First-principles data

| crystal | symmetry | system | functional | remark | result |
|---|---|---|---|---|---|
| ZrCoHg | P-62m, hexagonal | - | MACE-MPA-0 (machine-learned potential) | - | atomic volume 18 Å³/atom |
| Ta2W3Mo4 | P-3m1, trigonal | point defect Fe_Mo (next to 1 Mo, 3 Ta and 4 W), 1 out of 16 | r²SCAN | doubtful | substitution energy 1.1 eV |
| Nb14ZnSn | P4/mmm, tetragonal | neutral point defect V_Nb (site 1 of 5), vs. pure elements, 32 atoms/cell | r2SCAN+D3(BJ)-ATM | - | formation energy 2.1 eV |
| In2Ga2AlAs5 (100) | I-4m2, tetragonal | 6.2 Å slab | HSE06 | - | calculated min. direct gap 1.334 eV |
| CaPt4Si2 | P42/mnm, tetragonal | neutral point defect Pt_Si, supercell size: 28 atoms | r²SCAN | - | mean density of states in a window of roughly ±0.4 eV centred on E_F 0.401 states/eV per atom |
| V13Pd3 | Amm2, orthorhombic | neutral point defect v_V (site 2 of 7), 32-atom cell, V-rich growth conditions | r²SCAN | - | formation energy 2.2 eV |
| Mg2Hf2Ti | I4/mmm, tetragonal | neutral point defect H_i, vs. pure elements, 25 atoms/cell | GGA-PBEsol | - | formation energy -0.7 eV |
| ZrTiZn4 | F-43m | neutral Zr vacancy, 24-atom cell, from the pure elements | SevenNet-l3i5 (machine-learned potential) | - | formation energy 2.3 eV |
| TaCo (010) | Cmcm, orthorhombic | 4.1 Å slab | r2SCAN+rVV10 | - | vacuum work function 3.9 eV |
| Ca2Pd3Sb2 | C2/m | neutral Sb-on-Ca antisite, 28-atom cell | MGGAC | - | mean density of states in a window of roughly ±0.4 eV centred on E_F 0.353 states/eV per atom |
| BaIrP (001) | Cmce, orthorhombic | 7.7 Å slab | r2SCAN+SOC | - | ionization energy 3.9 eV |
| TaWSiC3 | Cm, monoclinic | - | PET-OMAD-S (machine-learned potential) | - | K_0 225 GPa |
| SrZn2Sn2 (100) | P21/m, monoclinic | 14.0 Å slab | GGA-PBEsol | - | calculated bandgap energy 0.0 eV |
| SrPt2SnAs | P21/m, monoclinic | - | HSE06 | - | mean density of states in a window of roughly ±0.2 eV centred on E_F 0.348 states/eV per atom |
| NiAg2Cu4 | I4mm | (100) surface, 5.5 Å film | r²SCAN | - | mean density of states in a window of roughly ±0.2 eV centred on E_F 0.496 states/eV per atom |
| cinnabar-type CdTe | - | point defect Ni_Cd, 8.33% Ni doping | GGA-PBEsol | doubtful: the moment doesn't fit the electron count, so bands are partly filled on this k-mesh | M_tot per cell 1.111 μ_B; largest atomic spin magnetic moment 0.657 μ_B |
| NiCu5 | P-3m1, trigonal | - | mBEEF | - | mean density of states in a window of roughly ±0.2 eV centred on E_F 0.406 states/eV per atom; spin polarisation in the vicinity of the Fermi level -21.35 %; largest atomic spin magnetic moment 0.453 μ_B |
| La4RhIn | C2/c, monoclinic | - | HSE06 | doubtful: it includes the strain energy of another functional's geometry | heat of formation -0.5 eV per atom |
| TiRuIrAl | F-43m, cubic | - | r²SCAN | - | orientationally averaged effective hole mass (harmonic average) 0.184 mₑ |
| PdSe | P42/m, tetragonal | point defect Fe_Pd (site 2 of 3), 1 out of 16 | GGA-PBEsol | - | mean density of states in a window of roughly ±0.4 eV centred on E_F 0.314 states/eV per atom; spin polarisation in the vicinity of the Fermi level -34.09 %; M_tot per cell 2.422 μ_B; largest atomic spin magnetic moment 2.373 μ_B |
| Ni3Cu2Al3 | P-1, triclinic | - | EAM (force field) | - | lowest optical-branch frequency at the BZ center (negative for an imaginary mode) 69.92 cm^-1 |
| Sc3TiN4 | Cmmm, orthorhombic | neutral point defect V_Ti, vs. pure elements, 32 atoms/cell | GGA-PBEsol | - | formation energy 6.4 eV |
| Pb6HfO8 | Fm-3m, cubic | - | HSE06 | - | heat of formation -1.4 eV per atom |
| Ga3PAsSb | P-4m2, tetragonal | point defect Sn_As, 1 out of 4 | r2SCAN+D3(BJ)-ATM | doubtful | substitution energy 1.5 eV |